r2SCAN+rVV10 predicts that the (0 0 1) monoclinic Gd3CI3 surface (No. 11) (top layer 2 I, then Gd, from the bulk band edges) has an electron affinity of 3.2 eV.
HSE06 gives the (0 0 1) monoclinic W2BaTeO9 surface (No. 4) (top layer O, then Te, from the bulk band edges) an electron affinity of 4.1 eV.
HSE06 gives the (1 0 0) monoclinic OsSbS surface (No. 14) (top layer S, then Os, from the bulk band edges) an electron affinity of 3.5 eV.
r2SCAN gives the (210) surface of AgNbO3 (Pm-3m) (ending in half a plane of AgO over NbO2, from the bulk band edges) an electron affinity of 4.5 eV.
r2SCAN predicts that the (10-14) rhombohedral RhGaF6 surface (No. 148) (top layer 2 F, then GaRhF2, from the bulk band edges) has an electron affinity of 6.4 eV.
HSE06 gives the (1 1 -1) monoclinic ZnCd5O6 surface (No. 12) (top layer O, then 2 Cd, from the bulk band edges) an electron affinity of 4.8 eV.
r2SCAN gives the (0 0 1) orthorhombic AlBeNa3Si2O8 surface (No. 18) (top layer BeO2, then 2 Na, from the bulk band edges) an electron affinity of 1.1 eV.
HSE06 predicts that the (010) surface of Sr2AgAuO4 (C2/m) (ending in O over 2 Sr, from the bulk band edges) has an electron affinity of 1.6 eV.
r2SCAN predicts that the (0 0 1) tetragonal ZrSrO3 surface (No. 140) (top layer SrO, then ZrO2, from the bulk band edges) has an electron affinity of 0.2 eV.
r2SCAN+rVV10 predicts that the (1 -1 1) triclinic C12H10Cl3N2Sb surface (No. 2) (top layer H (out of CH2), then HCl, H, H, a half-occupied layer of C4H2, C2Cl, CH (out of CH2) and C, from the bulk band edges) has an electron affinity of 3.6 eV.
HSE06 gives the (1 0 1) stannite InZn2CuS4 surface (top layer a half-occupied layer of Cu, then S, from the bulk band edges) an electron affinity of 4.1 eV.
HSE06 gives the (1 0 0) beta-Zr2O9P2 surface (top layer 2 O, then Zr2O5P2, from the bulk band edges) an electron affinity of 3.0 eV.
r2SCAN predicts that the (001) surface of CuMgZnF6 (P42nm) (ending in ZnF2 over MgF2, from the bulk band edges) has an electron affinity of 5.1 eV.
HSE06 gives the (0001) surface of Ba3MgTa2O9 (P-3m1) (ending in half a plane of Mg over Ba, from the bulk band edges) an electron affinity of -0.1 eV.
r2SCAN gives the (0 1 0) cryolite-type GaNa3F6 surface (top layer F, then F, from the bulk band edges) an electron affinity of 2.3 eV.
r2SCAN predicts that the (01-1) surface of SrRuF6 (P-1) (ending in F over F, F and SrRu, from the bulk band edges) has an electron affinity of 6.2 eV.